a single Ru adatom on N-covered Cu(111) (θ_N = 0.25 ML) was studied in r2SCAN+rVV10 (remark: not checked against measurements; the adatom is metastable, as it's lower once it enters or rearranges the surface; it may sink or react before it hops; the added element's arrangement is assumed), where its activation energy for adatom hopping along the easiest direction equals 2.235 eV.
Within r2SCAN+rVV10, a single Ru adatom on W(110) with 0.25 ML Mn substituted into the top layer (remark: not checked against measurements; the added element's arrangement is assumed) is found to have an activation energy for adatom hopping along the easiest direction of 1.048 eV.
a single Ru adatom on Mo(110) with 0.25 ML Ni substituted into the top layer was studied in r2SCAN+rVV10 (remark: not checked against measurements; the program warned about an electronic state; the added element's arrangement is assumed), where its activation energy for adatom hopping along the easiest direction equals 0.796 eV.
a single Co adatom on Ru(0001) with 0.25 ML Ta substituted into the top layer was studied in PBEsol (remark: not checked against measurements; the added element's arrangement is assumed), where its activation energy for adatom hopping along the easiest direction equals 0.591 eV.